| Compound | Space group | Case | Functional | Remark | Result |
|---|---|---|---|---|---|
| MnTi$_2$F$_9$ | P$\bar{3}$m1 | Zr$_{Ti}$ center, 25% Zr doping | N12 | doubtful: the moment doesn't fit the electron count, so bands are partly filled on this k-mesh | net spin moment of the cell 10.9 μB; largest spin moment on one atom 4.515 μB |
| titanium orthosilicate | F$\bar{4}$3m | Al$_{Si}$ center, 1 out of 4 | GGA-PBEsol | - | net spin moment of the cell 0.980 μB; largest spin moment on one atom 0.083 μB |
| kesterite CZTSe | - | Mn$_{Sn}$ center, 1 out of 4 | N12 | - | net spin moment of the cell 3 μB; largest spin moment on one atom 3.224 μB |
| Ta$_2$SrBa$_3$O$_9$ | P$\bar{3}$m1 | Rb$_{Ba}$ center (12-fold site), 16.7% Rb doping | r²SCAN | - | net spin moment of the cell 0.999 μB; largest spin moment on one atom 0.112 μB |
| TlCsBr$_2$ | R$\bar{3}$m | neutral Tl$_{i}$ center, 28 atoms per supercell | r²SCAN | - | net spin moment of the cell 1 μB; largest spin moment on one atom 0.178 μB |
| calcium tungstate | I4$_1$/a | Rh$_{W}$ center, 12.5% Rh doping | AK13 | - | net spin moment of the cell 0.998 μB; largest spin moment on one atom 0.392 μB |
| In$_7$NP$_3$As$_3$ | Imm2 | Ti$_{In}$ center (site 7 of 7), 1 out of 14 | r²SCAN | doubtful: the moment doesn't fit the electron count, so bands are partly filled on this k-mesh | net spin moment of the cell 0.875 μB; largest spin moment on one atom 0.655 μB |
| Zr2CrZn | P4/mmm | Ni substituting for Cr, 1 in 8 | r²SCAN | doubtful: two programs disagree under PBEsol | net spin moment of the cell 13.55 μB |